ordered Rb0.5Na0.5TlCl2 (P2/m)
functional: r2SCAN+rVV10 shifted to the HSE06 gap
n(0): 1.83
electronic part of the relative permittivity (εel): 3.35
optical constant n at 589 nm: 1.88
birefringence Δn at long wavelengths: 0.019
Δn(589 nm): 0.021
Abbe number Vd: 25

MnCeCsO3 (Cmcm)
functional: r2SCAN+U shifted to the HSE06 gap
n(0): 1.86
electronic part of the relative permittivity (εel): 3.45
optical constant n at 589 nm: 1.90
birefringence Δn at long wavelengths: 0.113
Δn(589 nm): 0.127
photon energy hν at the 1 per micron onset of direct absorption: 3.00 eV

Cr2TlRbO8 (P-3)
functional: r2SCAN shifted to the HSE06 gap
n(0): 2.03
electronic part of the relative permittivity (εel): 4.14
optical constant n at 589 nm: 2.13
birefringence Δn at long wavelengths: 0.040
Δn(589 nm): 0.042
Abbe number Vd: 14

NiRhSe6 (P-1)
functional: r2SCAN shifted to the HSE06 gap
n(0): 3.68
electronic part of the relative permittivity (εel): 13.5
optical constant n at 589 nm: 4.27
birefringence Δn at long wavelengths: 0.674
Δn(589 nm): 1.289
photon energy hν at the 1 per micron onset of direct absorption: 1.14 eV